When gaseous SnBr3⁻ (singlet, anion of: tin tribromide) is calculated with ωB97X-D3(BJ), the Hirshfeld charge q(Sn) is 0.13 e and the net charge on each Br atom from Hirshfeld population analysis is -0.38 e.
When gaseous SnCp(OH)⁻ (doublet, rearranged, anion of: (cyclopentadienyl)(hydroxo)tin) is calculated with ωB97X-D3(BJ), the Hirshfeld charge q(Sn) is -0.03 e and the Hirshfeld ρs(Sn) is 0.84.
We ran ωB97X-D3(BJ) on gaseous SnOBr⁻ (singlet, anion of: bromooxotin) and found that its Hirshfeld charge q(Sn) is 0.11 e, its Hirshfeld charge q(O) is -0.63 e and its Hirshfeld charge q(Br) is -0.48 e.
We ran ωB97X-D3(BJ) on gaseous SnH2(OMe)2⁺ (doublet, cation of: dihydridodimethoxotin) and found that its Hirshfeld charge q(Sn) is 0.78 e, its Hirshfeld net atomic charge of each hydrogen atom bonded only to the central tin atom is 0.00 e, its lowest charge on any coordinated methoxy group from Hirshfeld population analysis is -0.12 e, its maximum Hirshfeld group charge q(OMe) of an individual methoxo ligand is 0.35 e, its Hirshfeld ρs(Sn) is 0.01 and its Hirshfeld spin population on each terminal H atom bonded to the central Sn is 0.01.
We ran ωB97X-D3(BJ) on gaseous Sn(allyl)⁻ (triplet, rearranged, anion of: (allyl)tin) and found that its Hirshfeld charge q(Sn) is -0.54 e and its Hirshfeld ρs(Sn) is 1.82.
We ran ωB97X-D3(BJ) on gaseous SnMe3(OSiMe3)⁺ (doublet, cation of: trimethyl(trimethylsiloxo)tin) and found that its Hirshfeld charge q(Sn) is 0.65 e, its lowest Hirshfeld charge on a single methyl ligand is -0.06 e, its highest Hirshfeld charge on any one methyl ligand is -0.03 e, its Hirshfeld charge on the trimethylsiloxo ligand is 0.50 e, its Hirshfeld ρs(Sn) is 0.00 and its Hirshfeld Nα − Nβ for each methyl ligand is 0.
We ran ωB97X-D3(BJ) on gaseous SnEtCl2⁻ (singlet, anion of: dichloro(ethyl)tin) and found that its Hirshfeld charge q(Sn) is 0.10 e, its net Hirshfeld charge on the Et ligand is -0.32 e and its net charge on each Cl atom from Hirshfeld population analysis is -0.39 e.
We ran ωB97X-D3(BJ) on gaseous SnCl3(SMe)⁻ (doublet, anion of: trichloro(methanethiolato)tin) and found that its Hirshfeld charge q(Sn) is 0.32 e, its lowest Hirshfeld (stockholder) charge at any one chlorine centre is -0.38 e, its most positive chlorine Hirshfeld atomic charge is -0.31 e, its Hirshfeld charge on the methanethiolato ligand is -0.26 e, its Hirshfeld ρs(Sn) is 0.44 and its minimum stockholder (Hirshfeld) spin population at an individual Cl atom is 0.08.
We ran ωB97X-D3(BJ) on gaseous SnH3(NHtBu) (name: (tert-butylamido)trihydridotin) and found that its Hirshfeld charge q(Sn) is 0.42 e, its Hirshfeld net atomic charge of each hydrogen atom bonded only to the central tin atom is -0.09 e and its Hirshfeld charge on the tert-butylamido ligand is -0.14 e.
We ran ωB97X-D3(BJ) on gaseous SnF4(NH3) (name: amminetetrafluorotin) and found that its Hirshfeld charge q(Sn) is 0.82 e, its lowest Hirshfeld (stockholder) charge at any one fluorine centre is -0.29 e, its most positive fluorine Hirshfeld atomic charge is -0.28 e and its ammine ligand charge (Hirshfeld) is 0.33 e.
When gaseous SnCl2(CO)⁻ (doublet, in loosely held pieces, anion of: carbonyldichlorotin) is calculated with ωB97X-D3(BJ), the Hirshfeld charge q(Sn) is -0.13 e, the net charge on each Cl atom from Hirshfeld population analysis is -0.40 e, the Hirshfeld ρs(Sn) is 0.88 and the Hirshfeld spin population on each Cl atom is 0.06.
When gaseous Sn(vinyl)2⁻ (doublet, anion of: divinyltin) is calculated with ωB97X-D3(BJ), the Hirshfeld charge q(Sn) is -0.20 e, the Hirshfeld charge on each vinyl ligand is -0.40 e, the Hirshfeld ρs(Sn) is 0.74 and the Hirshfeld spin population on each vinyl ligand is 0.13.